HSE gives Mn3Si2Al [Cmmm] (on the lattice of Mn3Ga2Al) a theoretical band gap of 0.00 eV.